{"compound": "normal-density amorphous SiO2 generated by bond switching", "system": "one H2O molecule, at one cell's bottleneck, in a ring of 7 Si and 7 O atoms, centred 2.37 Å from the nearest atom of the undisturbed glass, closest contact H to O 1.72 Å", "method": "transition-state theory on r2SCAN+rVV10", "remark": "not checked against measurements; the glass is a bond-switching model; may hold only below about 10^4 Pa; uncertain by an order of magnitude or more; a real film may be far more permeable", "log10 P at 25 °C for that cell (dilute-gas permeability P in mol/(m·s·Pa))": -18.3}